{"compound": "bare W(110) surface", "system": "NH3 adsorbed on a full inhibitor layer of acetylacetone (enol) (bound by Hacac → C5H7O2* + ½ H2; 2.7 per nm²), surface cell area 1.48 nm²", "method": "optB88-vdW//r2SCAN+rVV10", "remark": "r2SCAN+rVV10 missed its lab check on layers' densities and losses", "molecular adsorption energy (negative if bound) [eV]": -0.35}
{"compound": "a-Al2O3 slab with 7.2 surface OH per nm²", "system": "MoO2Cl2 adsorbed on a full inhibitor layer of hexamethyldisilazane (bound by SiMe3(NHSiMe3) + H* → SiC3H9* + SiC3H11N; 2.7 per nm²), less one molecule per cell,, surface cell area 1.11 nm²", "method": "ωB97M-V//r2SCAN+rVV10", "remark": "not checked against measurements; one patch of a glass that a learned potential made; the slab has a lower form", "molecular adsorption energy (negative if bound) [eV]": -1.26}
{"compound": "amorphous Si3N4 with 4.3 NH2 and 4.3 NH per nm², carrying the product of Mo(C6H6)2 → Mo(C6H6)* + C6H6", "system": "H2 adsorbed, surface cell area 1.16 nm²", "method": "optB88-vdW//r2SCAN+rVV10", "remark": "not checked against measurements; includes a rearrangement of the surface; one patch of a glass that a learned potential made; the adsorbed molecule has a nearly broken bond; the precursor's own reaction is doubtful; the slab has a lower form", "molecular adsorption energy (negative if bound) [eV]": -0.09}
{"compound": "clean (100)-oriented TiN surface", "system": "tricarbonyl(trimethylenemethane)ruthenium adsorbed on a full inhibitor layer of N,N-dimethylaniline (bound by PhNMe2 → C8H10N* + ½ H2; 2.2 per nm²), less one molecule per cell,, surface cell area 1.78 nm²", "method": "r2SCAN+rVV10", "remark": "not checked against measurements; its electronic state is in doubt", "molecular adsorption energy (negative if bound) [eV]": -1.05}
{"compound": "model SiOCH: methylated a-SiO2, 2.8 Si-CH3 nm⁻², 1.4 OH nm⁻²", "system": "hexanethiol adsorbed, surface cell area 1.45 nm²", "method": "ωB97M-V//r2SCAN+rVV10", "remark": "not checked against measurements; one patch of a glass that a learned potential made; the slab may have a lower form", "molecular adsorption energy (negative if bound) [eV]": -0.92}
{"compound": "bare Ru(0001) surface", "system": "tricarbonyl(2,3-dimethylbutadiene)ruthenium adsorbed on a full inhibitor layer of butanal (bound by butanal → C4H7O* + ½ H2; 3.8 per nm²), surface cell area 1.57 nm²", "method": "rev-vdW-DF2//r2SCAN+rVV10", "remark": "not checked against measurements", "molecular adsorption energy (negative if bound) [eV]": -0.50}
{"compound": "a-HfO2 slab with 6.7 surface OH per nm²", "system": "(diethylamino)trimethylsilane adsorbed, surface cell area 1.19 nm²", "method": "ωB97M-V//r2SCAN+rVV10", "remark": "not checked against measurements; one patch of a glass that a learned potential made", "molecular adsorption energy (negative if bound) [eV]": -1.15}
{"compound": "dimerized Si(100)-(2×1) surface saturated with one Cl atom per dimer atom", "system": "Si2H6 adsorbed, surface cell area 1.18 nm²", "method": "ωB97M-V//r2SCAN+rVV10", "remark": "not checked against measurements; a lower, reacted state exists", "molecular adsorption energy (negative if bound) [eV]": -0.28}
{"compound": "bare Mo(110)", "system": "MoO2Cl2 adsorbed on a full inhibitor layer of methanesulfonic acid (bound by MeSO3H → CH3SO3* + ½ H2; 5.9 per nm²), 1.54 nm² cell", "method": "rev-vdW-DF2//r2SCAN+rVV10", "remark": "not checked against measurements", "molecular adsorption energy (negative if bound) [eV]": -0.78}
{"compound": "bare Cu(111)", "system": "methoxo(methyl)bis(methylcyclopentadienyl)hafnium adsorbed on a full inhibitor layer of acetic acid (bound by AcOH → C2H3O2* + ½ H2; 6.7 per nm²), less one molecule per cell,, 1.48 nm² cell", "method": "optB88-vdW//r2SCAN+rVV10", "remark": "not checked against measurements; the inhibitors move aside, over an unknown barrier", "molecular adsorption energy (negative if bound) [eV]": -0.89}